First-principles data

compound & symmetry & case & lab value & method & remark & E_surf [J/m2] \\
\hline
(010) beta-Ag2Te surface & - & film thickness 8.8 Å & - & revPBE & doubtful: it includes the strain energy of another functional's geometry & 0.16 \\
(100) Nb3MoCN2 surface & No. 107 & film thickness 10.9 Å & - & r2SCAN & - & 1.51 \\
(111) face-centered cubic Au surface & - & film thickness 11.8 Å & Au (Fm-3m): mean surface energy = 1.41 J/m² (at melting point, in vacuum, zero creep) & PBE+D4 & - & 1.27 \\
lautite (CuAsS) & Pnma & (100) surface, 22.5 Å film & - & PBEsol & - & 0.49 \\